Calculated properties

[G0W0@ωB97X-D3(BJ)//ωB97X-D3(BJ)] gaseous HfH(iPr)3, name: hydridotriisopropylhafnium (remark: not checked against measurements): IE of occupied level 7, numbered from the top with degenerate levels merged = 13.6 eV, IE of occupied level 8, numbered from the top with degenerate levels merged = 13.9 eV, IE of occupied level 9, numbered from the top with degenerate levels merged = 14.2 eV, IE of occupied level 10, numbered from the top with degenerate levels merged = 14.7 eV, IE of occupied level 11, numbered from the top with degenerate levels merged = 15.2 eV, IE of occupied level 12, numbered from the top with degenerate levels merged = 15.5 eV
[G0W0@ωB97X-D3(BJ)//ωB97X-D3(BJ)] gaseous Se(vinyl), name: vinylselenium (remark: not checked against measurements): IE of occupied level 7, numbered from the top with degenerate levels merged = 14.9 eV, IE of occupied level 8, numbered from the top with degenerate levels merged = 16.3 eV, IE of occupied level 9, numbered from the top with degenerate levels merged = 18.9 eV, IE of occupied level 10, numbered from the top with degenerate levels merged = 21.4 eV, IE of occupied level 11, numbered from the top with degenerate levels merged = 22.2 eV, IE of occupied level 12, numbered from the top with degenerate levels merged = 25.2 eV
[G0W0@ωB97X-D3(BJ)//ωB97X-D3(BJ)] gaseous Mo(CO)(PF3), name: carbonyl(trifluorophosphine)molybdenum (remark: not checked against measurements; a ground state's spin is unsure): IE of occupied level 7, numbered from the top with degenerate levels merged = 14.5 eV, IE of occupied level 8, numbered from the top with degenerate levels merged = 14.5 eV, IE of occupied level 9, numbered from the top with degenerate levels merged = 14.9 eV, IE of occupied level 10, numbered from the top with degenerate levels merged = 15.0 eV, IE of occupied level 11, numbered from the top with degenerate levels merged = 15.0 eV, IE of occupied level 12, numbered from the top with degenerate levels merged = 15.2 eV
[G0W0@ωB97X-D3(BJ)//ωB97X-D3(BJ)] gaseous ZrF4(py), name: tetrafluoro(pyridine)zirconium (remark: not checked against measurements): IE of occupied level 7, numbered from the top with degenerate levels merged = 14.2 eV, IE of occupied level 8, numbered from the top with degenerate levels merged = 14.7 eV, IE of occupied level 9, numbered from the top with degenerate levels merged = 15.1 eV, IE of occupied level 10, numbered from the top with degenerate levels merged = 15.1 eV, IE of occupied level 11, numbered from the top with degenerate levels merged = 15.4 eV, IE of occupied level 12, numbered from the top with degenerate levels merged = 15.7 eV
[G0W0@ωB97X-D3(BJ)//ωB97X-D3(BJ)] gaseous SiBr3, name: tribromosilyl radical (remark: not checked against measurements): IE of occupied level 7, numbered from the top with degenerate levels merged = 13.6 eV, IE of occupied level 8, numbered from the top with degenerate levels merged = 16.7 eV, IE of occupied level 9, numbered from the top with degenerate levels merged = 17.3 eV, IE of occupied level 10, numbered from the top with degenerate levels merged = 24.5 eV, IE of occupied level 11, numbered from the top with degenerate levels merged = 25.3 eV
[G0W0@ωB97X-D3(BJ)//ωB97X-D3(BJ)] gaseous NbF2Cl3, name: trichlorodifluoroniobium (remark: not checked against measurements): IE of occupied level 7, numbered from the top with degenerate levels merged = 15.3 eV, IE of occupied level 8, numbered from the top with degenerate levels merged = 16.3 eV, IE of occupied level 9, numbered from the top with degenerate levels merged = 17.4 eV, IE of occupied level 10, numbered from the top with degenerate levels merged = 25.7 eV, IE of occupied level 11, numbered from the top with degenerate levels merged = 35.4 eV, IE of occupied level 12, numbered from the top with degenerate levels merged = 36.5 eV
[G0W0@ωB97X-D3(BJ)//ωB97X-D3(BJ)] gaseous RuF3, name: ruthenium trifluoride (remark: not checked against measurements): IE of occupied level 7, numbered from the top with degenerate levels merged = 14.6 eV, IE of occupied level 8, numbered from the top with degenerate levels merged = 15.0 eV, IE of occupied level 9, numbered from the top with degenerate levels merged = 15.3 eV, IE of occupied level 10, numbered from the top with degenerate levels merged = 15.4 eV, IE of occupied level 11, numbered from the top with degenerate levels merged = 16.0 eV, IE of occupied level 12, numbered from the top with degenerate levels merged = 16.8 eV
[G0W0@ωB97X-D3(BJ)//ωB97X-D3(BJ)] gaseous InMe2, name: dimethylindium (remark: not checked against measurements): IE of occupied level 7, numbered from the top with degenerate levels merged = 21.4 eV, IE of occupied level 8, numbered from the top with degenerate levels merged = 21.7 eV, IE of occupied level 9, numbered from the top with degenerate levels merged = 23.9 eV, IE of occupied level 10, numbered from the top with degenerate levels merged = 24.1 eV